{"formula": "Sm-type Tm", "experiment": "Tm (hcp, P63/mmc): density = 9.32 g/cm³ (298 K)", "xc": "r2SCAN", "crystal density [g/cm3]": 9.25, "electronic density of states at the Fermi level N(E_F) [per eV per atom]": 0.70}
{"formula": "trigonal ordered Ta₀.₅Nb₁.₅GaC", "sg": "P3m1, no. 156", "xc": "r2SCAN", "crystal density [g/cm3]": 8.99, "energy above the lowest-energy combination of other phases [meV/atom]": 6, "atomisation energy per atom [eV atom⁻¹]": 6.62, "electronic density of states at the Fermi level N(E_F) [per eV per atom]": 0.41}